First-principles data

CuAu₂V in Fmmm / PBE / magnetization M 0.00 Bohr magnetons per atom
Cu₃Co in Pmmm / r2SCAN / magnetization M 0.46 Bohr magnetons per atom
CoAg in P-6m2, spins alternating (10-11) planes / PBEsol / magnetization M 0.00 Bohr magnetons per atom
Al₂YTiO₆ in Imm2 / HSE06 / magnetization M 0.10 Bohr magnetons per atom
CsTiOSe in Pmm2, on the lattice of RbTiOSe / LDA / magnetization M 0.21 Bohr magnetons per atom
V₂SSe₂ in P-3m1, 0.5 GPa / LDA / magnetization M 0.77 Bohr magnetons per atom
ZnFeO₂ in P-6m2, same cell size and shape as MnZnO₂ / r2SCAN / magnetization M 1.02 Bohr magnetons per atom
CrVO4-type PVO4 in Cmcm, -0.75% biaxial strain in the (001) plane / PBEsol / magnetization M 0.33 Bohr magnetons per atom
Cr₂Ba₂SiO₇ in P2₁ / r2SCAN / magnetization M 0.50 Bohr magnetons per atom
MnCuO₂ in C2/m / r2SCAN (remark: not the ground state) / magnetization M 1.00 Bohr magnetons per atom
cesium hexachlororhenate in Fm-3m / PBE0@PBE / magnetization M 0.33 Bohr magnetons per atom
NaCl-type neodymium monoselenide / HSE06 / magnetization M 1.64 Bohr magnetons per atom